Calculated properties

We ran DD-RSH-CAM on Ag replacing Hf in monoclinic hafnium(IV) oxide (P2_1/c, #14) and found that its distance from the Ag atom to its nearest neighbour, O (charge -2) is 2.05 Å, its displacement of the Ag atom from the lattice site (charge -2) is 0.47 Å, its distance from the Ag atom to its nearest neighbour, O (charge -3) is 2.25 Å and its displacement of the Ag atom from the lattice site (charge -3) is 0.10 Å.
We ran r2SCAN on Ag replacing La in hexagonal lanthanum sesquioxide and found that its distance from the Ag atom to its nearest neighbour, O (charge -4) is 2.82 Å and its displacement of the Ag atom from the lattice site (charge -4) is 0.54 Å.
When Ag at an interstitial site in α-quartz silicon(IV) oxide is calculated with r2SCAN, the distance from the Ag atom to its nearest neighbour, O (charge +2) is 2.09 Å, the distance from the Ag atom to its nearest neighbour, O (charge +1) is 2.24 Å and the distance from the Ag atom to its nearest neighbour, Si (charge -1) is 2.38 Å.
When interstitial Ag in ZrO2 (Pca21) is calculated with r2SCAN (remark: this charge state isn't settled), the distance from the Ag atom to its nearest neighbour, O (charge -3) is 2.22 Å.